Computed values

Task: estimate the r2SCAN meta-GGA result for a Zn atom (bonded to 4 O; 2.39 Å from the defect) at interstitial H (charge -1; as a hydroxyl; nearest metals Zn at 2.3 Å, Zn at 2.3 Å, Zn at 2.4 Å, Zn at 2.5 Å and Zn at 2.7 Å) in amorphous In-Zn mixed oxide with a molar In-to-Zn ratio of 1:3 (remark: not checked against measurements; a learned potential made the glass; it may ionize in a larger cell; metals trap two of the electrons, and in HSE06 such forms are almost never as stable as charge +1; includes a lasting rearrangement of the glass; without the cell's charged background, about 0.2 eV higher per unit of positive charge; with the core hole its sign may differ).
Answer: initial-state ΔBE(Zn 1s) vs. the Zn mean in the defect-free film -0.56 eV and initial-state contribution to the Zn 1s binding energy shift, referenced to the same atom with no defect present -0.20 eV

Task: estimate the r2SCAN meta-GGA result for a Zn atom (bonded to 4 O; 3.68 Å from the defect) at an O vacancy (charge +2; the missing O was bonded to 1 Ga and 3 Zn; nearest metals Zn at 2.1 Å, Ga at 2.3 Å, Zn at 2.5 Å, Zn at 2.6 Å and Zn at 3.1 Å) in amorphous In-Ga-Zn oxide (In:Ga:Zn = 1:3:6) (remark: not checked against measurements; a learned potential made the glass; includes a lasting rearrangement of the glass; without the cell's charged background, about 0.2 eV higher per unit of positive charge; with the core hole its sign may differ).
Answer: initial-state ΔBE(Zn 1s) vs. the Zn mean in the defect-free film -0.16 eV and initial-state contribution to the Zn 1s binding energy shift, referenced to the same atom with no defect present 0.29 eV

Task: estimate the r2SCAN meta-GGA result for a Zn atom (bonded to 4 O; to 5 O without the defect; 3.54 Å from the defect) at an O vacancy (charge 0; the missing O was bonded to 2 In and 1 Ga; nearest metals In at 1.5 Å, In at 1.6 Å, Ga at 2.9 Å, Ga at 3.1 Å and In at 3.4 Å) in amorphous InGaZnO_x (In/Ga/Zn molar ratio 3/1/2) (remark: not checked against measurements; a learned potential made the glass; it may ionize in a larger cell; includes a lasting rearrangement of the glass; with the core hole its sign may differ).
Answer: initial-state ΔBE(Zn 1s) vs. the Zn mean in the defect-free film 0.04 eV and initial-state contribution to the Zn 1s binding energy shift, referenced to the same atom with no defect present -0.15 eV

Task: estimate the r2SCAN meta-GGA result for a Zn atom (neighbours O at 1.98, 2.01 and 2.02 Å; H at 1.69 Å; nearest metal Zn at 2.79 Å; 1.68 Å from the defect) at an O vacancy holding one H (charge -1; as H on metal; the missing O was bonded to 4 Zn; nearest metals Zn at 1.8 Å, Zn at 1.9 Å, Zn at 2.1 Å, Zn at 2.7 Å and Zn at 3.1 Å) in amorphous In-Zn oxide (In:Zn = 1:5) (remark: not checked against measurements; a learned potential made the glass; it may ionize in a larger cell; metals trap two of the electrons, and in HSE06 such forms are almost never as stable as charge +1; without the cell's charged background, about 0.2 eV higher per unit of positive charge; with the core hole its sign may differ).
Answer: initial-state ΔBE(Zn 1s) vs. the Zn mean in the defect-free film 1.04 eV and initial-state contribution to the Zn 1s binding energy shift, referenced to the same atom with no defect present 0.71 eV